When Co3Ga in Immm is calculated with r2SCAN, the Bader volume averaged over Co sites is 11.4 Å3 and the Bader volume averaged over Ga sites is 11.8 Å3.
We ran r2SCAN+rVV10 on BaAg2SnSe2S2 in C2 and found that its Ag 4d PDOS per atom integrated over occupied states is 9.8, its silver 4d band centre (filled states only, valence band top at zero) is -4.24 eV, its Ba 5p PDOS per atom integrated over occupied states is 6.0, its barium 5p band centre (filled states only, valence band top at zero) is -13.61 eV, its Sn 5s PDOS per atom integrated over occupied states is 1.2 and its tin 5s band centre (filled states only, valence band top at zero) is -9.40 eV.
We ran HSE06 on Cr2Th3N6 in I4/mmm and found that its calculated VBM–CBM gap is 0.0 eV.
We ran r2SCAN on Ba6Sr5 in Immm and found that its nearest-neighbour Ba–Sr distance is 4.17 Å, its Ba–Ba nearest-neighbor distance is 4.23 Å and its Sr–Sr nearest-neighbor distance is 4.29 Å.
When Cu2Mn3TiS8 in R-3m is calculated with r2SCAN, the nearest-neighbour Cu–S distance is 2.25 Å, the nearest-neighbour Mn–S distance is 2.42 Å and the nearest-neighbour Ti–S distance is 2.43 Å.
We ran r2SCAN+rVV10 shifted to the HSE06 gap on RbKAgSb in P21/m and found that its static index of refraction (electronic only) is 2.61, its ε∞ is 6.83, its 589 nm refractive index is 3.34, its optical birefringence (λ → ∞) is 0.452, its birefringence at a wavelength of 589 nm is 0.836 and its absorption threshold for vertical transitions at α = 1 μm⁻¹ is 2.18 eV.
We ran r2SCAN on NaLi5F6 in C2/m and found that its electron effective mass at 15° from the a axis is 0.80 mₑ and its conduction-band effective mass normal to that direction is 0.81 mₑ.
We ran r2SCAN shifted to the HSE06 gap on gallium sesquisulfide in P6122 and found that its ordinary refractive index at 589 nm is 2.50 and its index of refraction along c at a wavelength of 589 nm is 2.37.
We ran r2SCAN on Zr2Ag3Au2 in Cmmm and found that its N(EF) with SOC is 0.61 per eV per atom.
We ran r2SCAN+rVV10 on CsCuScCl5 in C2/c and found that its valence-band separation Ev1 − Ev2 is 0.00 eV.
We ran HSE06 on TiWO4 in P2/m and found that its magnitude of the largest W magnetic moment within atomic spheres is 0.75 μB.
We ran r2SCAN on YCuOS in Pmmn and found that its effective electron mass in the b direction is 0.23 mₑ, its electron effective mass along c is 0.37 mₑ and its conduction-band effective mass along a is 0.41 mₑ.
When FeRuIr2 in I4/mmm is calculated with r2SCAN, the N(EF) with SOC is 0.89 per eV per atom and the SOC-corrected cohesive energy is 5.93 eV/atom.
We ran r2SCAN on SrAgZn in Imm2 and found that its elastic stiffness C44 is 18.6 GPa, its elastic stiffness C55 is 22.7 GPa and its elastic stiffness C66 is 13.9 GPa.
When B-type aluminum metaphosphate is calculated with HSE06, the calculated VBM–CBM gap is 7.9 eV.
When In2CrWO8 in Cmmm is calculated with r2SCAN+U, the Bader volume averaged over In sites is 11.2 Å3, the Bader volume averaged over Cr sites is 7.4 Å3, the Bader volume averaged over W sites is 8.6 Å3 and the Bader volume averaged over O sites is 12.8 Å3.